At the revTPSS level, Al<sub>3</sub>AsSb<sub>2</sub> (space group P3m1, #156) shows an average volume per atom of 27.3 Å3/atom.